Computed values

| Formula | Symmetry | Case | Functional | Result |
|---|---|---|---|---|
| Co1 F4 In1 | #215 | - | LAK | energy of formation -2.29 eV/atom |
| Hf1 Se4 Zr1 | - | two-dimensional structure, uniaxial strain ε_xx = -1.5%, x ∥ shortest lattice vector | PBE | electron affinity 5.17 eV |
| Mo1 Na1 O3 | #167 | - | PET-OMat-S (machine-learned potential) | volume 11.8 Å³/atom |
| Ti2Cl3I3 | Amm2 | -0.5% uniaxial strain along [100] | PBE+D3(BJ) | volume 29.4 Å³/atom |
| C1 N1 Nb2 | #123 | strained +1.5% in shear between [001] and [110] | r2SCAN+rVV10 | mean Fermi velocity 7.979 10⁵ m/s |
| C4 Nb1 Ta3 | #12 | -0.5% strain applied along the [001] axis | r2SCAN | lattice constant a 10.50 Å; lattice constant b 3.164 Å; lattice constant c 5.450 Å; density 12.73 g/cm³; mean distance to the nearest neighbour 2.226 Å; shortest distance from Nb to its first shell of neighbours 2.245 Å |
| Bi2 S3 Sb1 | #164 | cell parameters taken from Bi2SbSe3 | r2SCAN | density of states within about 0.2 eV of the Fermi level 0.599 states/eV per atom |
| AgCuAl2 | Fm-3m | - | PET-OMat-S (machine-learned potential) | energy of formation -0.02 eV/atom |